When C9H7BrO2 (P1) is calculated with r²SCAN + spin-orbit coupling, the magnitude of the valence-band spin splitting is 0.00 meV and the magnitude of the conduction-band spin splitting is 0.00 meV.

We ran r²SCAN + spin-orbit coupling on RbGeSbTe3 (P2_1/m) and found that its magnitude of the valence-band spin splitting is 0.00 meV, its spin-splitting parameter α of the valence band is 0.00 eV Å, its magnitude of the conduction-band spin splitting is 0.00 meV and its conduction-band spin-splitting coefficient α is 0.00 eV Å.